According to r2SCAN+U, monoclinic Ca<sub>2</sub>MnVO<sub>6</sub> in #11 has a volume per atom of 10.9 A^3/atom.
According to r2SCAN, tetragonal Hf<sub>4</sub>Ru<sub>3</sub>Ir in #139 has an on-site magnetic moment m_Ir of 0.15 Bohr magnetons.